Ba3CaSe4 [P4/mmm]
functional: LDA
remark: doubtful
conduction-band effective mass: 0.42 m₀

CsRb2Ir3S6 [Cm], +1% biaxial strain in the (001) plane
functional: r2SCAN
volume per atom: 22.0 Å³/atom

HfPdNiGa [F-43m]
functional: PBEsol
computed bandgap: 0.00 eV

MgCu3B [Pm-3m]
functional: LDA
electronic density of states near the Fermi level (within about 0.2 eV): 0.313 states/eV per atom

two-layer pseudowollastonite (calcium metasilicate), +2.4% uniaxial strain along [001], other dimensions held
functional: HSE06
computed bandgap: 6.45 eV

BeZn3SeTe3 [Amm2]
functional: r2SCAN
D_calc: 5.418 g cm⁻³
mean distance to the closest neighbouring atom: 2.461 Å
unit-cell edge length a: 4.164 Å
b-axis length: 8.327 Å
unit-cell parameter c: 11.79 Å
mean distance d_avg of the 4 nearest atoms from the Be site: 2.466 Å

Sc4Zn3AgSn4 [Imm2]
functional: PBEsol
enthalpy of formation: -0.49 eV atom⁻¹

W3SiGe5 [C2]
functional: r2SCAN
average nearest-neighbor distance around Si (CN = 10): 2.694 Å
average nearest-neighbor distance around Ge (CN = 10): 2.710 Å

VNb2CN2 [I4/mmm]
functional: r2SCAN
D_calc: 7.358 g cm⁻³
mean distance to the closest neighbouring atom: 2.096 Å
unit-cell edge length a: 3.058 Å
unit-cell parameter c: 13.36 Å
mean distance d_avg of the 6 nearest atoms from the V site: 2.183 Å

CdHg2TeSSe [P21]
functional: GAM
G_VRH: 12.85 GPa
Young's modulus (Voigt–Reuss–Hill average): 34.24 GPa
highest zone-center phonon frequency of the computed cell: 223.5 1/cm
mixing energy relative to CdHg2S2Se and CdHg2Te2Se in the Cmc21 structure: 7.794 meV atom⁻¹
Voigt-Reuss-Hill Poisson ratio ν_VRH: 0.333
longitudinal sound speed in the polycrystalline material: 2.844 km/s

B5N2Sb2As [Cm]
functional: HISS
volume per atom: 11.4 Å³/atom

CdHgZn2Se4 [P-42m]
functional: Stillinger-Weber (force field)
bulk modulus B0: 59 GPa